Calculated properties

We ran r2SCAN on B2 ScRu [Pm-3m] and found that its plasma frequency is 7.6 eV, its Fermi velocity v<sub>F</sub> (rms) is 0.71 ×10⁶ m/s, its electronic density of states N(E<sub>F</sub>) for both spin directions is 0.71 per eV per atom, its dimensionless electron–phonon coupling (EPC) strength λ is 0.36, its transport electron-phonon coupling constant is 0.33 and its phonon energy at which the cumulative transport electron-phonon coupling reaches half its total is 17 meV.
We ran r2SCAN on LaMg4Cu [P-62m] and found that its plasma frequency is 3.4 eV, its Fermi velocity v<sub>F</sub> (rms) is 0.41 ×10⁶ m/s, its electronic density of states N(E<sub>F</sub>) for both spin directions is 0.62 per eV per atom, its dimensionless electron–phonon coupling (EPC) strength λ is 0.35, its transport electron-phonon coupling constant is 0.37 and its phonon energy at which the cumulative transport electron-phonon coupling reaches half its total is 12 meV.
We ran r2SCAN on Zr<sub>2</sub>HfN<sub>3</sub> [P-3m1, trigonal] and found that its plasma frequency is 8.2 eV, its Fermi velocity v<sub>F</sub> (rms) is 0.98 ×10⁶ m/s, its electronic density of states N(E<sub>F</sub>) for both spin directions is 0.32 per eV per atom, its dimensionless electron–phonon coupling (EPC) strength λ is 0.86, its transport electron-phonon coupling constant is 1.11 and its phonon energy at which the cumulative transport electron-phonon coupling reaches half its total is 22 meV.
We ran r2SCAN on ZnNi<sub>2</sub>V [P4/mmm, tetragonal] and found that its plasma frequency is 5.1 eV, its Fermi velocity v<sub>F</sub> (rms) is 0.45 ×10⁶ m/s, its electronic density of states N(E<sub>F</sub>) for both spin directions is 0.57 per eV per atom, its dimensionless electron–phonon coupling (EPC) strength λ is 0.29, its transport electron-phonon coupling constant is 0.36 and its phonon energy at which the cumulative transport electron-phonon coupling reaches half its total is 23 meV.